Calculated properties

DFT-r2SCAN gives V_Y (q = 0) (next to 3 Mg, 12 Ni and 1 Y) in Ni8Y3Mg in Cm (36 atoms/cell) an average outward displacement of the defect's nearest neighbors of -0.119 angstrom and a largest displacement of a host atom of 0.712 angstrom.
DFT-PBEsol predicts that V_Rh (q = 0) in Cu2NiRh in R-3m (36 atoms/cell) has an average outward displacement of the defect's nearest neighbors of -0.032 angstrom and a largest displacement of a host atom of 0.042 angstrom.
DFT-r2SCAN predicts that Ca_Ba (q = 0) (4-fold site) in MgCaBa3 in Cmcm (30 atoms/cell) has an average outward displacement of the defect's nearest neighbors of -0.348 angstrom and a largest displacement of a host atom of 0.454 angstrom.
DFT-r2SCAN gives a neutral Au vacancy in Ba3Au2Zn2P4 in P-3m1 (33-atom cell) an average outward displacement of the defect's nearest neighbors of 0.030 angstrom and a largest displacement of a host atom of 0.155 angstrom.
DFT-PBEsol predicts that V_O (q = 0) (site 12 of 12) in MoO3 in P1 (32 atoms/cell) (remark: doubtful: the result may have an error that comes from the set-up or the analysis) has an average outward displacement of the defect's nearest neighbors of 0.483 angstrom.
r2SCAN+D3(BJ) predicts that V_Te (q = 0) (site 1 of 3) in TiHf2Te6 in P-3m1 (36 atoms/cell) has an average outward displacement of the defect's nearest neighbors of -0.007 angstrom and a largest displacement of a host atom of 0.043 angstrom.
DFT-r2SCAN gives V_Bi (q = 0) (site 1 of 2) in Bi2KSbO6 in R3 (40 atoms/cell) an average outward displacement of the defect's nearest neighbors of 0.332 angstrom and a largest displacement of a host atom of 0.964 angstrom.
DFT-r2SCAN predicts that Mg_Pd (q = 0) (5-fold site) in Pd3MgSr2Ge4 in P-4m2 (30 atoms/cell) has an average outward displacement of the defect's nearest neighbors of 0.166 angstrom and a largest displacement of a host atom of 0.203 angstrom.
DFT-r2SCAN gives V_Cs (q = 0) in Na2CsSbSe4 in I-42m (32 atoms/cell) an average outward displacement of the defect's nearest neighbors of -0.007 angstrom and a largest displacement of a host atom of 0.130 angstrom.
DFT-r2SCAN predicts that V_Fe (q = 0) in Ni3PtFe4 in P4/mmm (32 atoms/cell) has an average outward displacement of the defect's nearest neighbors of -0.048 angstrom and a largest displacement of a host atom of 0.154 angstrom.
DFT-r2SCAN predicts that a neutral Al vacancy (site 2 of 4) in Sr3CaAl8 in Cm (36-atom cell) has an average outward displacement of the defect's nearest neighbors of 0.079 angstrom and a largest displacement of a host atom of 0.120 angstrom.
DFT-r2SCAN gives V_Sn (q = 0) in Sn2HfGeO8 in Cmmm (24 atoms/cell) an average outward displacement of the defect's nearest neighbors of 0.121 angstrom and a largest displacement of a host atom of 0.748 angstrom.
DFT-PBEsol gives a neutral Al-on-As antisite (site 4 of 7) in Al8As7Sb in Cm (32-atom cell) an average outward displacement of the defect's nearest neighbors of 0.097 angstrom and a largest displacement of a host atom of 0.130 angstrom.
DFT-HSE06 predicts that V_Ga (q = 0) in Al4GaP4As in I-4 (40 atoms/cell) has an average outward displacement of the defect's nearest neighbors of 0.018 angstrom and a largest displacement of a host atom of 0.037 angstrom.
DFT-r2SCAN gives Si_Hf (q = 0) in Mo3Hf2Si in P63/mmc (36 atoms/cell) an average outward displacement of the defect's nearest neighbors of -0.002 angstrom and a largest displacement of a host atom of 0.174 angstrom.
DFT-r2SCAN gives V_In (q = 0) in Al3InAsSb3 in Pm (32 atoms/cell) an average outward displacement of the defect's nearest neighbors of -0.325 angstrom and a largest displacement of a host atom of 0.529 angstrom.
DFT-r2SCAN predicts that Mn_Pd (q = 0) (4-fold site) in Pd3MnCa2As4 in P-4m2 (30 atoms/cell) has an average outward displacement of the defect's nearest neighbors of -0.036 angstrom and a largest displacement of a host atom of 0.101 angstrom.
DFT-r2SCAN gives V_In (q = 0) (next to 3 As and 1 S) in In5As3S3 in Pm (33 atoms/cell) an average outward displacement of the defect's nearest neighbors of -0.567 angstrom and a largest displacement of a host atom of 1.346 angstrom.
DFT-r2SCAN gives a neutral Ag vacancy (site 2 of 3) in Ag6TaNbS8 in P-4m2 (32-atom cell) an average outward displacement of the defect's nearest neighbors of -0.090 angstrom and a largest displacement of a host atom of 0.090 angstrom.
DFT-r2SCAN gives V_As (q = 0) in Ti4As3 in I-43d (28 atoms/cell) an average outward displacement of the defect's nearest neighbors of 0.079 angstrom and a largest displacement of a host atom of 0.143 angstrom.
DFT-r2SCAN predicts that a neutral Pd-on-Al antisite in NbPd5Al in P4/mmm (28-atom cell) has an average outward displacement of the defect's nearest neighbors of 0.073 angstrom and a largest displacement of a host atom of 0.088 angstrom.
DFT-r2SCAN predicts that V_In (q = 0) (site 3 of 4) in GaIn4PAs4 in Cm (30 atoms/cell) has an average outward displacement of the defect's nearest neighbors of -0.231 angstrom and a largest displacement of a host atom of 0.380 angstrom.
DFT-PBEsol gives V_Mn (q = 0) in Pd9Mn2Zr in P4/mmm (24 atoms/cell) an average outward displacement of the defect's nearest neighbors of -0.019 angstrom and a largest displacement of a host atom of 0.082 angstrom.
DFT-r2SCAN predicts that V_As (q = 0) in CuBaAsS4 in I-4 (28 atoms/cell) has an average outward displacement of the defect's nearest neighbors of -0.286 angstrom and a largest displacement of a host atom of 2.877 angstrom.
DFT-r2SCAN predicts that v_Mo (q = 0) (next to 2 Mo and 6 V) in Mo5V3 in Im-3m (32 atoms/cell) has an average outward displacement of the defect's nearest neighbors of -0.031 angstrom and a largest displacement of a host atom of 0.063 angstrom.
DFT-r2SCAN gives V_Sn (q = 0) in Sn2ZrO6 in P-31m (27 atoms/cell) an average outward displacement of the defect's nearest neighbors of -0.013 angstrom and a largest displacement of a host atom of 0.222 angstrom.
DFT-r2SCAN gives V_Mg (q = 0) (next to 1 Ir, 3 Mg and 3 Pd) in Pd2IrMg6 in P-3m1 (36 atoms/cell) an average outward displacement of the defect's nearest neighbors of -0.468 angstrom and a largest displacement of a host atom of 1.063 angstrom.
DFT-r2SCAN gives Cu_Ni (q = 0) (next to 6 Cu and 6 Ni) in Cu4Ni5 in I4/mmm (27 atoms/cell) an average outward displacement of the defect's nearest neighbors of 0.009 angstrom and a largest displacement of a host atom of 0.025 angstrom.
DFT-r2SCAN predicts that Ga_Sb (q = 0) (site 3 of 4) in AlGa4InSb6 in Cm (36 atoms/cell) has an average outward displacement of the defect's nearest neighbors of -0.164 angstrom and a largest displacement of a host atom of 0.232 angstrom.
DFT-r2SCAN predicts that a neutral C vacancy (next to 3 Mo and 1 Si) in MoSiC2 in R3m (32-atom cell) has an average outward displacement of the defect's nearest neighbors of -0.162 angstrom and a largest displacement of a host atom of 0.204 angstrom.
DFT-r2SCAN predicts that V_Pt (q = 0) (site 4 of 4) in In2CuPt9 in P4/mmm (24 atoms/cell) has an average outward displacement of the defect's nearest neighbors of -0.036 angstrom and a largest displacement of a host atom of 0.172 angstrom.
DFT-r2SCAN gives Mo_Ta (q = 0) (site 2 of 2) in Mo3Ta4 in R-3m (28 atoms/cell) (remark: doubtful: the result may have an error that comes from the set-up or the analysis) an average outward displacement of the defect's nearest neighbors of -0.011 angstrom.